crystal, system, method, remark, ε(+2/+1) − E_VBM (orthorhombic HfO₂) [eV], (+2/+1) CTL below the CBM of orthorhombic HfO₂ [eV], "Et − Ev (+2/+1), a-SiO₂ [eV]", energy from the +2/+1 transition level up to the amorphous SiO₂ CBM [eV]
missing oxygen atom near the interface of o-HfO₂(100) on a-SiO₂, "o-HfO₂, d = 0.7 Å from interface 1, 2 Hf neighbours", hybrid DFT (HSE06), one site in one model; a lower state of another sort isn't counted; this method missed its lab check, 4.44, 1.59, 5.00, 2.47